Mo(N(CH3)2)4 adsorbed on Mo(110) precovered with 9.1 O per nm², 1.75 nm² cell by RPBE//rev-vdW-DF2 (remark: the same calculation in rev-vdW-DF2 missed its lab check on clean surfaces; an adsorbed state may be short-lived) => change in adsorption energy from the clean surface (positive if weaker) 0.83 eV